Calculations on Cu2GeS2Se (Imm2, orthorhombic) with HSE06 (remark: doubtful) yield a calculated Eg of 0.69 eV.
Calculations on GeSi8C (Cm, monoclinic) with r2SCAN yield an a-axis lattice constant of 19.36 Å, a cell length b of 3.696 Å and a lattice parameter c of 5.234 Å.
With HSE06, we obtain for the (010) face of Ag3MnF7 (Cm, monoclinic) (slab thickness = 10.6 Å) (remark: doubtful: this k-mesh is coarse for a metal) an electron affinity of 4.67 eV.
Calculations on V4Rh (C2/m, monoclinic) with r2SCAN yield an a-axis lattice constant of 12.00 Å, a cell length b of 4.159 Å, a lattice parameter c of 2.671 Å, a theoretical density of 7.702 g/cm^3, a nearest-neighbor distance averaged over all atoms of 2.498 Å and a lattice angle β of the conventional cell of 97.21 deg.